Calculated properties

revPBE predicts that Ta2Zr2C3Si in R3m (remark: doubtful: it includes the strain energy of another functional's geometry) has a ΔHf of -0.66 eV/atom.
DFT (LDA) predicts that GeSi4C4Sn in P3m1 (-2% biaxial strain in the (10-10) plane) has an electronic DOS in a window of about ±0.2 eV centered on the Fermi energy of 0.087 states/eV per atom.